[rev-vdW-DF2] bare Cu(100), ordered monolayer of the phosphonic acid C12H11O3P (R-PO(OH)2 → RPO3H* + ½ H2, R = biphenyl-4-yl), 5.26 molecules per nm², 2 per cell (remark: not checked against measurements): φ (uncoated substrate) = 4.81 eV